{"formula": "V3PN", "sg": "Cmcm", "xc": "vdW-DF3-opt1", "remark": "doubtful: it includes the strain energy of another functional's geometry", "enthalpy of formation [eV atom⁻¹]": -1.08}
{"formula": "monoclinic ordered Ga6Te0.5Se2.5S2", "sg": "P2/m", "xc": "MACE-MPA-0 (machine-learned potential)", "enthalpy of formation [eV atom⁻¹]": -0.34}
{"formula": "Pb2Sn2TeSe3", "sg": "Cm", "xc": "hybrid DFT (HSE06)", "remark": "doubtful: it includes the strain energy of another functional's geometry", "enthalpy of formation [eV atom⁻¹]": -0.44}
{"formula": "MgY2S3", "sg": "I4/mmm", "xc": "vdW-DF3-opt2", "remark": "doubtful: it includes the strain energy of another functional's geometry", "enthalpy of formation [eV atom⁻¹]": -1.99}
{"formula": "tetragonal Ba4Rh2AgAuN2", "sg": "I4/mmm", "xc": "DFT (r2SCAN)", "enthalpy of formation [eV atom⁻¹]": -0.62}
{"formula": "monoclinic LaScH2I4", "sg": "C2/m", "xc": "r2SCAN+D3(BJ)", "enthalpy of formation [eV atom⁻¹]": -1.49}
{"formula": "ZrTi4Mn", "sg": "C2/m", "xc": "DFT (r2SCAN)", "enthalpy of formation [eV atom⁻¹]": -0.01}
{"formula": "tetragonal ordered Cs0.25K0.25Rb0.5CaAs", "sg": "I4mm", "xc": "DFT-PBEsol", "enthalpy of formation [eV atom⁻¹]": -0.85}
{"formula": "tetragonal Hf3P", "sg": "I-4", "xc": "DFT-PBEsol", "enthalpy of formation [eV atom⁻¹]": -0.84}
{"formula": "rhombohedral Co2ZnSn4", "sg": "R-3m", "xc": "DFT (r2SCAN)", "enthalpy of formation [eV atom⁻¹]": 0.04}
{"formula": "chalcopyrite CuBSe2", "xc": "r2SCAN+D3(BJ)-ATM", "enthalpy of formation [eV atom⁻¹]": -0.19}
{"formula": "orthorhombic Bi2GeO5", "sg": "Cmc21", "xc": "SCAN", "remark": "doubtful: it includes the strain energy of another functional's geometry", "enthalpy of formation [eV atom⁻¹]": -1.48}
{"formula": "trigonal ordered Hf1.5Zr3Ti1.5FeSe2", "sg": "P31m", "xc": "r2SCAN+rVV10", "enthalpy of formation [eV atom⁻¹]": -0.64}
{"formula": "orthorhombic ordered MnGaAl0.25In0.75", "sg": "Imm2", "xc": "MACE-MPA-0 (machine-learned potential)", "remark": "not the ground state", "enthalpy of formation [eV atom⁻¹]": -0.07}
{"formula": "monoclinic La3Mo2WN6", "sg": "C2/m", "xc": "SOGGA", "enthalpy of formation [eV atom⁻¹]": -1.18}
{"formula": "tetragonal Sr4Zn4Bi3AsF4", "sg": "I4mm", "xc": "SevenNet-0 (machine-learned potential)", "enthalpy of formation [eV atom⁻¹]": -1.69}